PBE0-D3(BJ)//ωB97X-D3(BJ) predicts that gaseous WOI2⁻ (doublet, anion of: diiodooxotungsten) has an electronic energy of the quartet relative to the doublet of 0.18 eV.

PBE0-D3(BJ)//ωB97X-D3(BJ) gives gaseous RuO(OH)2⁺ (doublet, cation of: dihydroxooxoruthenium) an electronic energy of the quartet relative to the doublet of 0.14 eV.

B2GP-PLYP-D3(BJ)//ωB97X-D3(BJ) gives gaseous CoCp(CO)(N2)⁺ (doublet, cation of: carbonyl(cyclopentadienyl)(dinitrogen)cobalt) (remark: spin-contaminated) an electronic energy of the quartet relative to the doublet of 0.88 eV.

B2GP-PLYP-D3(BJ)//ωB97X-D3(BJ) gives gaseous RhF3⁺ (doublet, cation of: rhodium trifluoride) (remark: a ground state's spin is unsure) an electronic energy of the quartet relative to the doublet of 0.03 eV.

r2SCAN-D4//ωB97X-D3(BJ) gives gaseous Ru(EtCp)Me⁻ (doublet, anion of: (ethylcyclopentadienyl)(methyl)ruthenium) (remark: a ground state's spin is unsure) an electronic energy of the quartet relative to the doublet of 0.19 eV.

r2SCAN-D4//ωB97X-D3(BJ) gives gaseous Rh(OMe)⁻ (doublet, anion of: methoxorhodium) (remark: a ground state's spin is unsure) an electronic energy of the quartet relative to the doublet of 0.01 eV.

B2GP-PLYP-D3(BJ)//ωB97X-D3(BJ) gives gaseous MoCp(allyl)⁻ (doublet, anion of: (allyl)(cyclopentadienyl)molybdenum) (remark: a ground state's spin is unsure) an electronic energy of the quartet relative to the doublet of 0.38 eV.

PBE0-D3(BJ)//ωB97X-D3(BJ) gives gaseous FeCl2(CO)3⁻ (doublet, anion of: tricarbonyldichloroiron) an electronic energy of the quartet relative to the doublet of 0.52 eV.

B2GP-PLYP-D3(BJ)//ωB97X-D3(BJ) gives gaseous Mo(CO)3⁺ (doublet, cation of: tricarbonylmolybdenum) an electronic energy of the quartet relative to the doublet of 0.34 eV.

r2SCAN-D4//ωB97X-D3(BJ) predicts that gaseous ZrClBr⁻ (doublet, anion of: bromochlorozirconium) (remark: a ground state's spin is unsure) has an electronic energy of the quartet relative to the doublet of 0.03 eV.

ωB97M-V//ωB97X-D3(BJ) gives gaseous RuOBr2⁻ (doublet, anion of: dibromooxoruthenium) an electronic energy of the quartet relative to the doublet of 0.29 eV.

ωB97M-V//ωB97X-D3(BJ) predicts that gaseous NiH(acac)⁺ (doublet, cation of: (acetylacetonato)hydridonickel) has an electronic energy of the quartet relative to the doublet of 0.16 eV.

B2GP-PLYP-D3(BJ)//ωB97X-D3(BJ) predicts that gaseous FeCp(SiH3)(CO)⁺ (doublet, rearranged, cation of: carbonyl(cyclopentadienyl)(silyl)iron) (remark: a ground state's spin is unsure; spin-contaminated) has an electronic energy of the quartet relative to the doublet of 0.35 eV.

ωB97M-V//ωB97X-D3(BJ) gives gaseous Nb(OMe)3⁻ (doublet, anion of: trimethoxoniobium) an electronic energy of the quartet relative to the doublet of 0.22 eV.

PBE0-D3(BJ)//ωB97X-D3(BJ) predicts that gaseous Ru(CO)(PMe3)⁻ (doublet, anion of: carbonyl(trimethylphosphine)ruthenium) has an electronic energy of the quartet relative to the doublet of 0.29 eV.

PBE0-D3(BJ)//ωB97X-D3(BJ) gives gaseous IrOCl⁺ (doublet, cation of: chlorooxoiridium) an electronic energy of the quartet relative to the doublet of 0.31 eV.

B2GP-PLYP-D3(BJ)//ωB97X-D3(BJ) predicts that gaseous RuO(OH) (name: hydroxooxoruthenium) (remark: a ground state's spin is unsure) has an electronic energy of the quartet relative to the doublet of 0.34 eV.

B2GP-PLYP-D3(BJ)//ωB97X-D3(BJ) predicts that gaseous Ru(OMe)2⁺ (doublet, cation of: dimethoxoruthenium) (remark: a ground state's spin is unsure) has an electronic energy of the quartet relative to the doublet of 0.29 eV.

r2SCAN-D4//ωB97X-D3(BJ) gives gaseous Ir(hfac)⁻ (doublet, anion of: (hexafluoroacetylacetonato)iridium) an electronic energy of the quartet relative to the doublet of 0.57 eV.

r2SCAN-D4//ωB97X-D3(BJ) predicts that gaseous Mo(CO)3(PH3)⁺ (doublet, cation of: tricarbonyl(phosphine)molybdenum) has an electronic energy of the quartet relative to the doublet of 0.50 eV.

PBE0-D3(BJ)//ωB97X-D3(BJ) gives gaseous PtOCl (name: chlorooxoplatinum) (remark: a ground state's spin is unsure) an electronic energy of the quartet relative to the doublet of 0.03 eV.

r2SCAN-D4//ωB97X-D3(BJ) gives gaseous MoCpH(CO)⁻ (doublet, anion of: carbonyl(cyclopentadienyl)hydridomolybdenum) (remark: a ground state's spin is unsure) an electronic energy of the quartet relative to the doublet of 0.18 eV.

ωB97M-V//ωB97X-D3(BJ) predicts that gaseous OsS2⁺ (doublet, cation of: osmium disulfide) has an electronic energy of the quartet relative to the doublet of 0.22 eV.

B2GP-PLYP-D3(BJ)//ωB97X-D3(BJ) predicts that gaseous Zr(OH) (name: hydroxozirconium) (remark: spin-contaminated) has an electronic energy of the quartet relative to the doublet of 0.36 eV.

B2GP-PLYP-D3(BJ)//ωB97X-D3(BJ) predicts that gaseous Zr(NEt2)2⁻ (doublet, anion of: bis(diethylamido)zirconium) (remark: spin-contaminated) has an electronic energy of the quartet relative to the doublet of 0.43 eV.

r2SCAN-D4//ωB97X-D3(BJ) predicts that gaseous Ir(OH)2 (name: dihydroxoiridium) (remark: a ground state's spin is unsure) has an electronic energy of the quartet relative to the doublet of 0.08 eV.

ωB97M-V//ωB97X-D3(BJ) predicts that gaseous Ru(C4H6)⁻ (doublet, anion of: (butadiene)ruthenium) has an electronic energy of the quartet relative to the doublet of 0.21 eV.

PBE0-D3(BJ)//ωB97X-D3(BJ) gives gaseous NiS⁻ (doublet, anion of: nickel monosulfide) (remark: a ground state's spin is unsure) an electronic energy of the quartet relative to the doublet of 0.12 eV.

PBE0-D3(BJ)//ωB97X-D3(BJ) gives gaseous Ru(NH2)2⁺ (doublet, cation of: diamidoruthenium) an electronic energy of the quartet relative to the doublet of 0.13 eV.

r2SCAN-D4//ωB97X-D3(BJ) gives gaseous MoO(NH2)2⁻ (doublet, anion of: diamidooxomolybdenum) an electronic energy of the quartet relative to the doublet of 0.21 eV.

ωB97M-V//ωB97X-D3(BJ) predicts that gaseous Ru(Me-amd)2⁺ (doublet, cation of: bis(N,N'-dimethylacetamidinato)ruthenium) (remark: a ground state's spin is unsure) has an electronic energy of the quartet relative to the doublet of 0.00 eV.

ωB97M-V//ωB97X-D3(BJ) gives gaseous IrF2(NH2)⁺ (doublet, cation of: amidodifluoroiridium) an electronic energy of the quartet relative to the doublet of 0.58 eV.